Simulation summary

C15 PuNi<sub>2</sub> (Fd-3m)
functional: MACE-MPA-0 (machine-learned potential)
remark: without LO-TO splitting
highest phonon wavenumber at q = 0 (without LO–TO splitting): 251 cm^-1

Ba<sub>3</sub>Si<sub>2</sub>Ge<sub>2</sub> (Immm)
functional: hybrid DFT (HSE06)
remark: without LO-TO splitting
highest phonon wavenumber at q = 0 (without LO–TO splitting): 392 cm^-1

Ba<sub>6</sub>NiAu (P-31c)
functional: DFT (PBEsol)
remark: without LO-TO splitting
highest phonon wavenumber at q = 0 (without LO–TO splitting): 105 cm^-1

Hg<sub>3</sub>Be<sub>4</sub>S<sub>3</sub>Te<sub>4</sub> (R3m)
functional: PET-OMat-S (machine-learned potential)
remark: without LO-TO splitting
highest phonon wavenumber at q = 0 (without LO–TO splitting): 588 cm^-1

K4F3Br (Pmmm)
functional: SevenNet-l3i5 (machine-learned potential)
remark: without LO-TO splitting
highest phonon wavenumber at q = 0 (without LO–TO splitting): 225 cm^-1

YPdAl5 (P4/mmm)
functional: HISS+SOC
remark: without LO-TO splitting
highest phonon wavenumber at q = 0 (without LO–TO splitting): 350 cm^-1

Co2AuSn (P4/mmm)
functional: PET-OMat-S (machine-learned potential)
remark: without LO-TO splitting
highest phonon wavenumber at q = 0 (without LO–TO splitting): 223 cm^-1

AgZn<sub>5</sub> (P-62m)
functional: PET-OMAD-S (machine-learned potential)
remark: without LO-TO splitting
highest phonon wavenumber at q = 0 (without LO–TO splitting): 221 cm^-1

ZrPd<sub>3</sub>Si<sub>5</sub> (Imm2)
functional: MACE-MPA-0 (machine-learned potential)
remark: without LO-TO splitting
highest phonon wavenumber at q = 0 (without LO–TO splitting): 296 cm^-1

TaZrAl4 (F-43m)
functional: PET-OMAD-S (machine-learned potential)
remark: without LO-TO splitting
highest phonon wavenumber at q = 0 (without LO–TO splitting): 522 cm^-1

Nb<sub>3</sub>CrAl<sub>2</sub>B<sub>2</sub> (P3m1)
functional: PET-OMat-S (machine-learned potential)
remark: without LO-TO splitting
highest phonon wavenumber at q = 0 (without LO–TO splitting): 654 cm^-1

Pt<sub>5</sub>ZnSi (P4/mmm)
functional: SG4
remark: without LO-TO splitting
highest phonon wavenumber at q = 0 (without LO–TO splitting): 391 cm^-1

Lu<sub>2</sub>ZnSi<sub>2</sub> (Immm)
functional: PET-OMat-S (machine-learned potential)
remark: without LO-TO splitting
highest phonon wavenumber at q = 0 (without LO–TO splitting): 379 cm^-1

Ta<sub>2</sub>CrRu (P4/mmm)
functional: PET-OMat-S (machine-learned potential)
remark: without LO-TO splitting
highest phonon wavenumber at q = 0 (without LO–TO splitting): 281 cm^-1

C<sub>12</sub>H<sub>12</sub>O<sub>4</sub> (C2/m), at 1.5 GPa
functional: r2SCAN+D3(BJ)
remark: without LO-TO splitting
highest phonon wavenumber at q = 0 (without LO–TO splitting): 3206 cm^-1

BaGa<sub>2</sub>B<sub>2</sub>Se<sub>7</sub> (R32)
functional: MACE-MPA-0 (machine-learned potential)
remark: without LO-TO splitting
highest phonon wavenumber at q = 0 (without LO–TO splitting): 677 cm^-1

LiZrCoSi (F-43m)
functional: DFT (PBEsol)
remark: without LO-TO splitting
highest phonon wavenumber at q = 0 (without LO–TO splitting): 485 cm^-1

Cs3BiAs6Se12 (P-3)
functional: PET-OMat-S (machine-learned potential)
remark: without LO-TO splitting
highest phonon wavenumber at q = 0 (without LO–TO splitting): 273 cm^-1

RaMoF<sub>6</sub> (R-3m)
functional: DFT (PBEsol)
remark: without LO-TO splitting
highest phonon wavenumber at q = 0 (without LO–TO splitting): 602 cm^-1

ordered Cs<sub>2</sub>Cd<sub>0.5</sub>Zn<sub>0.5</sub>Sn (C2/m)
functional: SG4
remark: without LO-TO splitting
highest phonon wavenumber at q = 0 (without LO–TO splitting): 217 cm^-1

CuMn2NbO6 (R3)
functional: DFT (PBEsol)
remark: without LO-TO splitting
highest phonon wavenumber at q = 0 (without LO–TO splitting): 664 cm^-1

Sc<sub>2</sub>MnCo<sub>3</sub> (P-3m1)
functional: PET-OMat-S (machine-learned potential)
remark: without LO-TO splitting
highest phonon wavenumber at q = 0 (without LO–TO splitting): 268 cm^-1

Hg<sub>2</sub>PoTe (P4/mmm), [110] axis strained by +3%, remaining dimensions unchanged
functional: PET-MAD-S 1.6 (machine-learned potential)
remark: without LO-TO splitting
highest phonon wavenumber at q = 0 (without LO–TO splitting): 110 cm^-1

Fe3Co3Ni2 (Fmmm)
functional: DFT (PBEsol)
remark: without LO-TO splitting
highest phonon wavenumber at q = 0 (without LO–TO splitting): 322 cm^-1